Relaxed structures from a DFT study of the gas-phase abstraction Ti(N(CH3)2)2Cl2 + OH → Ti(CH3NCH2)(N(CH3)2)Cl2 + H2O

They can include metastable forms and fragments. Learned potentials proposed many of the starting structures.

The products' complex (4 C, 2 Cl, 13 H, 2 N, 1 O and 1 Ti atoms, doublet), relaxed in ωB97X-D3(BJ):
23
pbc="F F F"
Ti -0.533 0.91 0.296
C -0.405 -1.86 1.163
H -1.41 -1.783 0.716
H -0.529 -2.201 2.208
H 0.153 -2.646 0.617
N 0.271 -0.581 1.097
C 1.593 -0.558 1.687
H 2.039 0.444 1.582
H 1.56 -0.806 2.765
H 2.271 -1.284 1.196
C -1.228 0.157 -2.652
H -0.502 3.011 1.863
H -2.236 0.488 -2.38
H -1.023 -0.171 -3.683
N -0.322 0.159 -1.768
C 1.026 -0.279 -2.118
H 1.294 -1.128 -1.474
H 1.104 -0.571 -3.179
H 1.721 0.545 -1.902
Cl -2.88 0.952 0.115
Cl 0.858 2.719 -0.268
O -0.932 2.166 2.07
H -1.89 2.318 2.051

The reactants' complex (4 C, 2 Cl, 13 H, 2 N, 1 O and 1 Ti atoms, doublet), relaxed in ωB97X-D3(BJ):
23
pbc="F F F"
Ti -0.432 1.215 0.44
C 2.168 1.332 -0.646
H 2.641 0.654 -1.38
H 2.962 1.845 -0.073
H 1.604 2.097 -1.199
N 1.287 0.597 0.245
C 1.916 -0.459 1.009
H 2.739 -0.062 1.63
H 1.18 -0.934 1.674
H 2.337 -1.233 0.34
C -0.636 -1.394 -1.438
H -1.332 -1.382 -2.296
H 0.301 -0.903 -1.723
H -0.442 -2.453 -1.184
N -1.229 -0.729 -0.31
C -2.522 -1.227 0.071
H -2.701 -1.001 1.131
H -2.631 -2.305 -0.132
H -3.28 -0.685 -0.526
Cl -1.409 1.867 -1.526
Cl -0.051 3.311 1.236
O -1.216 0.603 1.968
H -1.252 1.244 2.69
